Simulation summary

At the a learned potential, harmonic, on a structure that the potential relaxed and DFT didn't level, Hf26B (space group No. 197) shows a lowest optical phonon at Γ (negative if imaginary) by a learned potential of 14 cm⁻¹, a highest phonon at Γ without the LO shift by a learned potential of 473 cm⁻¹, a lowest phonon among the waves that double the cell (negative if imaginary) by a learned potential of -22 cm⁻¹, a most imaginary phonon (negative, or 0 if there is none) by a learned potential of -22 cm⁻¹ and a top of the phonon spectrum by a learned potential of 473 cm⁻¹.